Computed values

According to r2SCAN+rVV10, the etch step CH3Cl(g) → CH3 (on 1 Ir) + Cl (on 1 Ir) (CH3Cl breaking its C-Cl bond) on unpassivated IrO2(110) surface (1.20 nm^2 surface supercell) has a ZPE(TS) − ZPE(adsorbed state) of -0.10 eV, a zero-point energy correction to the transition-state energy, relative to the separated reactants of -0.04 eV, a zero-point energy contribution to the adsorption energy prior to reaction of 0.06 eV and a zero-point energy correction to the reaction energy, from separated reactants to product of 0.04 eV.

According to r2SCAN+rVV10, the etch step (*O)3Si(OH) + HF(g) + HF(g) → (*O)2SiF(OH) + *OH + HF(g) (HF breaking the Si-O back bond, with a second HF as the proton's relay) on OH-terminated a-SiO2, 4.1 OH/nm² (four-coordinate silicon site, initial bond distances to oxygen 1.59, 1.61, 1.64 and 1.65 Å, 1.45 nm² cell) (remark: one patch of a glass that a learned potential made; one site of one small amorphous model; the saddle covers only part of the step; the surface is metastable, as it has a lower form) has a ZPE(TS) − ZPE(adsorbed state) of -0.09 eV and a zero-point energy correction to the transition-state energy, relative to the separated reactants of 0.07 eV.

According to r2SCAN+rVV10, the etch step (*N)2ZrF2 + H2O(g) → (*N)ZrF2(OH) + *NH (H2O breaking the Zr-N back bond; once the site has reacted with 1 HF; Zr in place of the reacting Si atom; the site also has a dative bond to *NH; the site also has a dative bond to *NH2) on β-Si3N4(0001) (NH2: 6.0 nm⁻², NH: 6.0 nm⁻²) (supercell cross-section 1.50 nm²) has a ΔE_ZPE, adsorbed reactant to TS of -0.09 eV, a ZPE correction to the transition-state energy relative to the separated reactants of 0.00 eV, a zero-point contribution to the adsorption energy of the reactant of 0.09 eV and a ZPE correction to the reaction energy (separated reactants → product) of 0.09 eV.

At the r2SCAN+rVV10 level, the etch step COF2(g) → COF (on 1 Ge) + F (on 1 Ge) (COF2 breaking its C-F bond) on bare Ge(100), with buckled dimers (p(2×2)) (1.28 nm² cell) shows a ΔE_ZPE, adsorbed reactant to TS of -0.03 eV, a ZPE correction to the transition-state energy relative to the separated reactants of -0.03 eV, a zero-point contribution to the adsorption energy of the reactant of 0 eV and a ZPE correction to the reaction energy (separated reactants → product) of -0.04 eV.

At the r2SCAN+rVV10 level, the reaction SiHCl3(g) → SiHCl2* + Cl* (dissociative adsorption; SiHCl2 goes to the C atom and Cl to the Si atom) at the two atoms of one dimer (bare Si and bare C) on otherwise hydrogen-terminated Si(001) 2x1 surface (periodic surface cell, 2.36 nm²) shows a change in activation energy on including ZPE, with the adsorbed state as the initial state of -0.01 eV, a zero-point energy correction to the transition-state energy relative to the separated reactants of 0.00 eV, a ZPE contribution to the adsorption energy of the precursor state before reaction of 0.01 eV and a zero-point energy correction to the reaction energy from the separated reactants to the product of 0.04 eV.

At the r2SCAN+rVV10 level, the reaction O-GaMe2* → O-Ga(CH2)* + CH4 (hydrogen transfer between ligands; following O-H* + GaMe3 → O-GaMe2* + CH4; the grafted Ga is bonded to one O and one OH of the surface) on hydroxylated β-Ga2O3(010), with 5.8 terminal OH and 5.8 bridging OH per nm² (1.37 nm² cell) (remark: other bonds change too) shows a ZPE correction to the barrier of -0.17 eV and a ZPE correction to the reaction energy, with separated products as the final state of -0.04 eV.

According to r2SCAN+rVV10, the reaction O-H* + O-AlMe2* → (O)2AlMe* + CH4 (later ligand exchange; following O-H* + AlMe3 → O-AlMe2* + CH4; the grafted Al is bonded to one O and one OH of the surface) on α-phase Al2O3(0001) surface after hydroxylation, with an areal density of bridging OH of 15.3 nm⁻² (periodic surface cell, 1.37 nm²) has a ZPE correction to the barrier of -0.13 eV and a ZPE correction to the reaction energy, with separated products as the final state of -0.06 eV.

At the r2SCAN+rVV10 level, the reaction Si-H* + SiCl4 → Si-SiCl3* + HCl (ligand exchange on a hydrogen-ended surface) on Si(111), with one H on each top Si atom (1.15 nm² cell) shows a change in zero-point energy from the adsorbed initial state to the transition state of -0.09 eV, a zero-point energy correction to the transition-state energy relative to the separated reactants of -0.08 eV, a zero-point vibrational energy (ZPVE) correction to the adsorption energy prior to reaction of 0.01 eV and a ZPE(separated products) − ZPE(separated reactants) of -0.05 eV.

At the r2SCAN+rVV10 level, the reaction SiH4(g) → SiH3* + H* (dissociative adsorption; SiH3 goes to the As atom and H to the Ga atom) at two top atoms that surface each other across a trough (bare Ga and bare As) on bare GaAs(110) (periodic surface cell, 1.35 nm²) shows a change in activation energy on including ZPE, with the adsorbed state as the initial state of -0.01 eV, a zero-point energy correction to the transition-state energy relative to the separated reactants of 0.03 eV, a ZPE contribution to the adsorption energy of the precursor state before reaction of 0.04 eV and a zero-point energy correction to the reaction energy from the separated reactants to the product of 0.03 eV.

At the r2SCAN+rVV10 level, the etch step *Al + *NH2 + HCl(g) → *Al-Cl + NH3(g) (HCl turning NH2 into NH3) on AlN(0001), with NH2 on three in four of the top Al atoms and NH3 on the rest (1.00 nm² cell) (remark: the polar slab has an unscreened field; the saddle covers only a later part of the step; the saddle may be that of another motion) shows a zero-point correction to the activation barrier (from the start of the path) of 0.03 eV and a ZPE correction to the transition-state energy relative to the separated reactants of 0.22 eV.

According to r2SCAN+rVV10, the reaction PH2* → PH* + H* (decomposition of an adsorbed fragment; the group's H moves to a surface Si atom that is two bonds from its site, and its P atom bonds to a surface Ge atom that is two bonds from its site) at the two atoms of one dimer (Si-PH2 and Si-H) on otherwise clean Si0.5Ge0.5(001)-2×1 with its in-plane lattice constant fixed to that of Si (strain −2.0%) (periodic surface cell, 2.36 nm²) (remark: one random arrangement of the alloy; the reference surface relaxed to a lower form) has a ZPE correction to the barrier of -0.11 eV.

According to r2SCAN+rVV10, the reaction C (second layer) + Ge (top layer) → C (top layer) + Ge (second layer) (direct exchange between the top two layers; the two bonded atoms swap places directly, with no adatom or vacancy to help) on clean Si(001)-2×1 whose outermost atomic layer is Ge (periodic surface cell, 2.36 nm²) has a ZPE correction to the barrier of -0.05 eV and a zero-point vibrational contribution to the energy of reaction of 0.02 eV.

At the r2SCAN+rVV10 level, the ligand transfer F* + GaCl3 → Cl* + GaFCl2, which hands Cl to a top Zr atom (originally bonded to 5 F and 3 O) on fluorinated m-ZrO2(-111) with 18.0 F/nm² (1.33 nm^2 surface supercell) (remark: other bonds change too; the starting site has a lower form; the surface is metastable, as it has a lower form) shows a ZPE(TS) − ZPE(adsorbed state) of -0.01 eV, a zero-point energy correction to the transition-state energy, relative to the separated reactants of 0.01 eV and a ΔE_ZPE for the reaction, from isolated reactants to isolated products of -0.01 eV.

According to r2SCAN+rVV10, the ligand transfer F* + Hhfac → hfac* + HF, which hands hfac to a top Y atom (originally bonded to 8 F) on (010) YF3 surface (1.66 nm^2 surface supercell) has a ZPE(TS) − ZPE(adsorbed state) of -0.06 eV, a zero-point energy correction to the transition-state energy, relative to the separated reactants of -0.03 eV and a zero-point energy contribution to the adsorption energy prior to reaction of 0.03 eV.

At the r2SCAN+rVV10 level, the etch step *AgF + *F → AgF2(g) (the Ag is an adatom, and takes F from the terrace) on Ag(111) with a terrace F coverage of 3.5 nm⁻² (1.15 nm^2 surface supercell) shows a ΔZPE of the barrier of -0.01 eV.

According to r2SCAN+rVV10, the reaction SiH2Cl2(g) → SiH2Cl* + Cl* (dissociative adsorption) at the two atoms of one dimer (bare Si and bare Si) on otherwise H-covered Si(001)-2×1, with one Sn atom in the nearest like top site that isn't bonded to the site (2.36 nm² cell) has a change in activation energy on including ZPE, with the adsorbed state as the initial state of -0.01 eV, a zero-point energy correction to the transition-state energy relative to the separated reactants of 0.00 eV, a ZPE contribution to the adsorption energy of the precursor state before reaction of 0.01 eV and a zero-point energy correction to the reaction energy from the separated reactants to the product of 0.02 eV.

According to r2SCAN+rVV10, the ligand transfer F* + AlH(CH3)2 → H* + AlF(CH3)2, which hands H to a top Hf atom (originally bonded to 5 F and 1 O) on amorphous HfO2 with 6.7×10¹⁴ F atoms/cm² (1.19 nm^2 surface supercell) (remark: one patch of a glass that a learned potential made; the surface is metastable, as it has a lower form) has a ZPE(TS) − ZPE(adsorbed state) of -0.02 eV, a zero-point energy correction to the transition-state energy, relative to the separated reactants of 0.09 eV, a zero-point energy contribution to the adsorption energy prior to reaction of 0.12 eV and a ΔE_ZPE for the reaction, from isolated reactants to isolated products of 0.02 eV.

According to r2SCAN+rVV10, the etch step *ReO3 + *Cl → ReO3Cl(g) (the Re is an adatom, and takes Cl from the terrace) on Re(0001) with a terrace Cl coverage of 3.8 nm⁻² (1.05 nm^2 surface supercell) (remark: other bonds change too) has a ΔZPE of the barrier of -0.04 eV and a ZPE correction to ΔEr to the separated products of -0.01 eV.

According to r2SCAN+rVV10, the etch step *IrF + *F → IrF2(g) (the Ir is an adatom, and takes F from the terrace) on Ir(111) with a terrace F coverage of 3.9 nm⁻² (1.02 nm^2 surface supercell) (remark: a structure isn't fully relaxed) has a ΔZPE of the barrier of -0.01 eV.

At the r2SCAN+rVV10 level, the reaction C5H5* → C5H4* + H* (ligand's decomposition on a metal; following CpH → C5H5* + H) on bare Ru(0001) surface (periodic surface cell, 1.01 nm²) shows a ZPE correction to the barrier of -0.18 eV and a zero-point vibrational contribution to the energy of reaction of -0.14 eV.

According to r2SCAN+rVV10, the reaction GeH4(g) → GeH3* + H* (dissociative adsorption; GeH3 goes to the P atom and H to the Si atom) at the two atoms of one dimer (bare Si and bare P) on 2×1-reconstructed clean Si(001) (periodic surface cell, 2.36 nm²) has a change in activation energy on including ZPE, with the adsorbed state as the initial state of -0.02 eV, a zero-point energy correction to the transition-state energy relative to the separated reactants of 0.00 eV, a ZPE contribution to the adsorption energy of the precursor state before reaction of 0.02 eV and a zero-point energy correction to the reaction energy from the separated reactants to the product of 0.06 eV.

At the r2SCAN+rVV10 level, the reaction Al (second layer) + Ge (top layer) → Al (top layer) + Ge (second layer) (direct exchange between the top two layers; the two bonded atoms swap places directly, with no adatom or vacancy to help) on 2×1-reconstructed clean Ge(001) (periodic surface cell, 2.56 nm²) (remark: its electronic state is in doubt) shows a ZPE correction to the barrier of -0.04 eV.

At the r2SCAN+rVV10 level, the etch step *MoOF + *F → MoOF2(g) (the Mo is an adatom, and takes F from the terrace) on Mo(110) with a terrace F coverage of 3.6 nm⁻² (1.12 nm^2 surface supercell) shows a ΔZPE of the barrier of -0.01 eV.

According to r2SCAN+rVV10, the reaction Mg(C5H5)2(g) + H* → MgC5H5* + C5H6(g) (exchange with a surface group; the molecule's C atom bonds to the surface group's H atom, and the rest of the molecule stays on the surface) at a surface N adatom on H-terminated GaN(0001)-(2×2) with N adatoms (periodic surface cell, 1.05 nm²) (remark: the saddle covers only part of the step) has a change in activation energy on including ZPE, with the adsorbed state as the initial state of -0.15 eV and a zero-point energy correction to the transition-state energy relative to the separated reactants of -0.15 eV.

According to r2SCAN+rVV10, the reaction O-H* + O-AlCl2* → (O)2AlCl* + HCl (later ligand exchange; following O-H* + AlCl3 → O-AlCl2* + HCl; the grafted Al is bonded to one O and one OH of the surface) on OH-covered a-InGaZnO4 with 6.9 OH nm⁻² (periodic surface cell, 1.16 nm²) (remark: one patch of a glass that a learned potential made; the saddle covers only part of the step) has a ZPE correction to the barrier of -0.01 eV.

At the r2SCAN+rVV10 level, the etch step (*NH)(*O)SiF2 + HCl(g) → (*O)SiClF2···*NH2 (HCl adding across the Si-N back bond; once the site has reacted with 1 HF) on a-Si2N2O slab carrying 1.7 NH2, 3.4 OH and 3.4 NH per nm² of surface (at the Si initially coordinated to two F (1.58, 1.60 Å), one O (1.62 Å) and one N (1.68 Å), 1.18 nm² surface cell) (remark: one patch of a glass that a learned potential made; one site of one small amorphous model; other bonds change too; the saddle covers only a later part of the step; the surface is metastable, as it has a lower form) shows a zero-point correction to the activation barrier (from the start of the path) of -0.01 eV and a ZPE correction to the transition-state energy relative to the separated reactants of 0.17 eV.

At the r2SCAN+rVV10 level, the etch step CH3Cl(g) → CH3 (on 1 O) + Cl (on 1 Ti) (CH3Cl breaking its C-Cl bond) on tetragonal SrTiO3(001) (clean, TiO2-terminated) (1.21 nm^2 surface supercell) shows a ZPE(TS) − ZPE(adsorbed state) of -0.01 eV, a zero-point energy correction to the transition-state energy, relative to the separated reactants of 0.03 eV, a zero-point energy contribution to the adsorption energy prior to reaction of 0.04 eV and a zero-point energy correction to the reaction energy, from separated reactants to product of 0.05 eV.

According to r2SCAN+rVV10, the etch step *RhCl + *Cl → RhCl2(g) (the Rh is an adatom, and takes Cl from the terrace) on Rh(111) with a terrace Cl coverage of 4.0 nm⁻² (0.99 nm^2 surface supercell) (remark: r2SCAN+rVV10's magnetism here may be an artefact) has a ΔZPE of the barrier of -0.01 eV.

According to r2SCAN+rVV10, the reaction H* + H* → H2(g) (recombinative desorption) at the two atoms of one dimer (Si-H and Ge-H) on otherwise clean Si0.75Ge0.25(001)-2×1 with its in-plane lattice constant fixed to that of Si (strain −1.0%) (periodic surface cell, 2.36 nm²) (remark: one random arrangement of the alloy; other bonds change too; the surface rearranged as it relaxed) has a ZPE correction to the barrier of -0.10 eV and a ZPE correction to the reaction energy, with separated products as the final state of -0.15 eV.

At the r2SCAN+rVV10 level, the reaction AsH3(g) → AsH2* + H* (dissociative adsorption; AsH2 goes to the In atom and H to the P atom) at two top atoms that surface each other across a trough (bare In and bare P) on bare InP (110) surface (slab area 1.47 nm² per cell) shows a change in zero-point energy from the adsorbed initial state to the transition state of -0.10 eV, a zero-point energy correction to the transition-state energy relative to the separated reactants of -0.05 eV, a zero-point vibrational energy (ZPVE) correction to the adsorption energy prior to reaction of 0.05 eV and a zero-point correction to the reaction energy (from the separated reactants to the product) of 0.04 eV.